DFT results

- amorphous HfO2 with 6.7 OH per 100 Å² of surface, reaction MeSO3H → O3SMe* + H* (by O-H scission; MeSO3H = methanesulfonic acid), 1.19 nm² cell: optB88-vdW//r2SCAN+rVV10 (remark: not checked against measurements; one patch of a glass that a learned potential made) reaction energy from the separated reactants to the adsorbed products -1.98 eV
- BBr2* → BBr* + Br* on Mo(321): r2SCAN+rVV10//rev-vdW-DF2 (remark: not checked against measurements) energy of reaction with all species adsorbed separately -2.11 eV
- the reaction CCHCH(O)CHCHC* + O* → CCHCHC(O)CHC* + OH* on Ru(10-15): optB88-vdW//rev-vdW-DF2 (remark: not checked against measurements) energy of reaction with all species adsorbed separately -0.31 eV
- the reaction Rh(acac)* + O* → Rh(CH3C(O)CHC(CH2)O)* + OH* on Rh(111), acac: acetylacetonate: r2SCAN+rVV10//rev-vdW-DF2 (remark: this method puts whole depositions too far uphill; the slab's lower magnetic state isn't used) energy of reaction with all species adsorbed separately -0.41 eV
- amorphous SiO2 with 4.1 OH per 100 Å² of surface, reaction Ru(chd)(CO)3 → Ru(chd)(CO)2* + CO (Ru(chd)(CO)3 = tricarbonyl(1,3-cyclohexadiene)ruthenium) at a full inhibitor layer of trimethoxy(propyl)silane (bound by Si(nPr)(OMe)3 + H* → SiC5H13O2* + CH4O; 2.8 per nm²), less one molecule per cell,, 1.45 nm² cell: optB88-vdW//r2SCAN+rVV10 (remark: not checked against measurements; one patch of a glass that a learned potential made; the slab has a lower form) reaction energy from the separated reactants to the adsorbed products 0.54 eV
- surface-fluorinated α-Al2O3(0001), 15.3 F nm⁻², ligand transfer F* + SiHCl(CH3)2 → Cl* + SiHF(CH3)2, which hands Cl to a top Al atom (originally bonded to 3 O and 3 F), 1.37 nm² cell: HSE06-D3(BJ)//r2SCAN+rVV10 (remark: not checked against measurements; a surface atom is also pulled from its site; the product has a lower form) net reaction energy including product desorption, relative to the separated reactants 2.40 eV, E_des of the gaseous product 0.91 eV
- COH* → CO* + H* on Ru/Si-terminated RuSi(110) with the CsCl structure: rev-vdW-DF2 (remark: not checked against measurements) energy of reaction with all species adsorbed separately -1.25 eV
- otherwise clean Si(001)-(2×1) surface, reaction H* + H* → H2(g) (recombinative desorption) at the two atoms of one dimer (Si-H and Si-H), 2.36 nm² cell: rev-vdW-DF2//r2SCAN+rVV10 (remark: not checked against measurements) reaction energy ΔE_r to the isolated products 1.82 eV, reaction energy ΔE before by-product desorption, products adsorbed 1.76 eV, product desorption energy 0.07 eV
- bare W(110), reaction Si2Cl6 → Si(SiCl3)Cl2* + Cl* at a full inhibitor layer of butanethiol (bound by BuSH → C4H9* + S* + ½ H2; 2.7 per nm²), less one molecule per cell,, 1.48 nm² cell: rev-vdW-DF2//r2SCAN+rVV10 (remark: not checked against measurements) reaction energy from the separated reactants to the adsorbed products -2.24 eV